crystal, symmetry, case, method, remark, result
amorphous In-Ga-Zn oxide (In:Ga:Zn = 2:1:2), -, "In atom (bonded to 5 O; 3.85 Å from the defect) (the higher in shift of 2 such) at an O vacancy holding one H (charge +1; as H on metal; the missing O was bonded to 2 In and 1 Ga; nearest metals In at 2.0 Å, Ga at 2.0 Å, In at 2.1 Å, Ga at 3.2 Å and Zn at 3.6 Å)", r2SCAN meta-GGA, "not checked against measurements; a learned potential made the glass; includes a lasting rearrangement of the glass; without the cell's charged background, about 0.2 eV higher per unit of positive charge; with the core hole its sign may differ", In 1s BE shift (initial state only) vs. mean In BE of the defect-free film 0.21 eV; initial-state In 1s core-level binding energy shift relative to the same atom in the defect-free structure 0.05 eV
monoclinic ZrO2, No. 14, "F–Al defect pair (F_i–Al_Zr), charge -1, spin 1/2, about C1 symmetry, nucleus: Al with 5 O at 1.83 to 2.14 Å, part of the defect, 3.62 Å from the atom with the most spin", HSE06 hybrid DFT, this charge is never the stable one; the isotropic part lacks core polarization, isotropic ²⁷Al HFCC -0.22 MHz; ²⁷Al dipolar hyperfine coupling b (A∥ = a_iso + 2b) 0.31 MHz
diffusion of the Ge interstitial or interstitialcy along the Σ5 (001) twist grain boundary in diamond-cubic Si, -, charge 0, DD-PBE0, not checked against measurements, "migration barrier along [310] 1.51 eV; migration barrier along [-130] 1.64 eV; migration barrier along the easiest direction, referenced to bulk 0.96 eV; migration barrier in the easiest direction minus the bulk's, plus the segregation energy -0.63 eV"
the aqueous cleavage of the In-P bond of In(OH)2(H2O)-PH2 (a cluster model of InP) by water, -, "3 further explicit waters, in pure water, hydrolysis", LC-ωPBE-D3(BJ)/SMD//B3LYP-D4, "this method missed its lab check; the metal has fewer neighbors than in many solids, so may react far more easily than its film; the metal may hold too few waters; ωB97M-V's barriers on metals are below measured ones", ΔG‡ at 25 °C (maximum rise in G from the reactants or any prior minimum) 78.1 kJ/mol; per-bond log10 TST rate (rate in s⁻¹) in water alone at T = 25 °C -0.9
α-cristobalite SiO2(101) with a single-silanol density of 4.9 nm⁻², -, "reaction O-W(NtBu)2(NMe2)* + H → O-W(NtBu)2* + HNMe2 (ligand's removal by a hydrogen atom; following O-H* + W(NtBu)2(NMe2)2 → O-W(NtBu)2(NMe2)* + HNMe2; the grafted W is bonded to one O of the surface), calculated in a cell of 1.63 square nanometers", RPBE//r2SCAN+rVV10, not checked against measurements, "reaction energy after byproduct desorption, relative to the separated reactants -0.83 eV; E(adsorbed products before desorption) − E(separated reactants) -1.32 eV; ΔE for desorption of the volatile product 0.49 eV"
the reaction Rh(EtCp)(chd)* → Rh(cyclo[C(CHCH3)CHCHCHCH])(chd)* + H* on Rh(111) precovered with 7.6 CO per nm², -, "1.57 nm² cell, chd: 1,3-cyclohexadiene", harmonic transition-state theory on optB88-vdW//rev-vdW-DF2, "the same calculation in rev-vdW-DF2 missed its lab check on clean surfaces' barriers; may be too fast, as any rise to the separated fragments isn't counted", log10 of the rate constant of the forward reaction in s⁻¹ at 200 °C 7.7; log10 of the rate constant of the forward reaction in s⁻¹ at 300 °C 8.6; log10 of the rate constant of the forward reaction in s⁻¹ at 400 °C 9.2
reaction Ru(CH3C(CH2)CC(CH2)CH3)(dmpd)* → Ru(dmpd)* + CH3C(CH2)CC(CH2)CH3* on Ru(10-11), -, "dmpd: 2,4-dimethylpentadienyl", harmonic transition-state theory on rev-vdW-DF2, "this method missed its lab check on barriers; close to its periodic image, so may depend on the cell's size", log10 of the rate constant of the forward reaction in s⁻¹ at 200 °C 7.3; log10 of the rate constant of the forward reaction in s⁻¹ at 300 °C 8.4; log10 of the rate constant of the forward reaction in s⁻¹ at 400 °C 9.2
polar orthorhombic (Pca21) HfO2 with Tb on 12.5% of the cation sites and compensating vacancies on 3.12% of the O sites, -, "stress-free, one quasi-random Hf28Tb4O62 cell, uniform polarization reversal with the polar and spacer layers swapping roles", HSE06 on r2SCAN+rVV10 geometries, not checked against measurements, ferroelectric switching barrier 46.9 meV per formula unit
"α-Al2O3(0001) after hydroxylation, with 5.1 OH/nm² in terminal and 5.1 OH/nm² in bridging positions", -, "surface Al atom (bonded to 5 O; 1.6 Å below the adsorbate-free surface's top heavy atom) beside reacted BCl3 (split into BCl2 (on O) and Cl (on Al)), coverage 0.73 × 10¹⁴ cm⁻²", HSE06 ΔSCF on r2SCAN+rVV10 geometries, "its lab check passed, but had no case like this; its calibration, in a metal, may not carry over; other products may be lower", "Al 2p3/2 core-level binding energy (CLBE, from the surface's pre-adsorption vacuum level, aligned to one measured peak) 80.34 eV"
RuAl(110)-supported Pd_6 cluster (bare support), -, not reacted with the substrate, r2SCAN+rVV10, this method missed its lab check; the slab's magnetism may be an artefact, heaped or upright minus flat-lying energy difference 1.35 eV
(001)-oriented polar orthorhombic Hf0.5Zr0.5O2 (space group Pca2_1) between short-circuited (110)-oriented tungsten electrodes, -, "8 cation planes thick, ordered alloy, bcc W strained to fit the film, abrupt single-domain model, polarization counted from cubic fluorite, with Nb in place of the metal of the electrode's first plane at its top interface, polarized away from the top interface, at the interface that the polarization points away from", r2SCAN+rVV10, not checked against measurements, vertical distance between the outermost film cations and the electrode's surface plane 2.90 Å; first-layer buckling of the electrode 0.19 Å; areal charge density σ of the nearer electrode half from Bader analysis 4.91 e/nm²; mean Bader charge on the outermost oxygen atoms of the film -1.35 e; height of the film's outermost O atom relative to its last cation plane 1.64 Å
OH⁻ attack on a Si(OH)3-N(CH3)SiH3 cluster representing SiCN with Si–N bond rupture in aqueous medium, -, "plus 3 explicit H2O, etchant conc. 1 M, proceeding associatively", ωB97M-V/SMD//B3LYP-D4, this method missed its lab check, "ΔG of the reactant complex vs. separated reactants (25 °C) -13.6 kJ/mol; Gibbs free energy change at 25 °C from the separated reactants to transition state 1 (Si-O bond-forming step) 44.9 kJ/mol; free energy of intermediate 1 (adduct) at 25 °C with respect to the separated reactants 20.1 kJ/mol; G(TS2) − G(separated reactants) for H transfer at 25 °C 42.5 kJ/mol; Gibbs free energy change from the separated reactants to the second intermediate, an adduct, at 25 °C 20.9 kJ/mol; ΔG(TS3, Si–N cleavage) vs. separated reactants at 25 °C 30.6 kJ/mol"
"InGaZnO4 (amorphous, surface OH: 6.9 nm⁻²)", -, "band of the skeletal bend at SiH2 bonded to N and O (mixed with the skeletal bend at C bonded to three C and N; rock of CH3 bonded to C; one mode per cell) at the reacting site before the step O-SiH2(NHtBu)* + H2O → O-SiH2(OH)* + tBuNH2 (earlier: SiH2(NHtBu)2 binds at O-H and loses NHtBu as tBuNH2), cell covering 1.2 square nanometres", DFT (PBEsol), "not checked against measurements; one small patch, and a learned potential made the glass; rough, from few k-points", IR band intensity per simulation cell (sum over both field directions parallel to the surface) 21 km/mol
non-crystalline In-Ga oxide of metal composition In:Ga = 1:5, -, "O atom (bonded to 3 Ga; 3.65 Å from the defect) at interstitial H (charge +1; as a hydroxyl; nearest metals Ga at 2.3 Å, Ga at 2.5 Å, Ga at 2.5 Å, Ga at 2.7 Å and Ga at 3.2 Å)", HSE06 on r2SCAN geometries, such values missed their lab check; a learned potential made the glass, NQCC C_Q for ¹⁷O 5.65 MHz
rhombohedral LaAlO3, R-3c, "Mg on Al's site next to a vacancy of O, in its lowest form at each charge", r2SCAN meta-GGA, not checked against measurements, acceptor ionization energy (0/-1) 3.38 eV
"thermal ALD of TiSi on Si-terminated TiSi(210) (axes b < c < a) from Ti(N(CH3)2)4, then SiH4, then H2", -, "doses: 10 Pa for 2 s then 100 Pa for 10 s then 100 Pa for 10 s, with 5 s purges", a mean-field microkinetic model on r2SCAN+rVV10//rev-vdW-DF2 (worse than guessing on published processes), "this model missed its lab check; growth from the precursor alone may be false; the model has no sink for the precursor's carbon, so any that stays limits growth; saturation is unsure, as dense layers rebuild the surface; self-limited growth, off the film's composition, with solid Si3N4 favoured; the precursor alone deposits more if its residues can form a compound", net per-cycle Si growth at 300 °C 7.3 atoms/nm²; net per-cycle Ti growth at 300 °C 3.6 atoms/nm²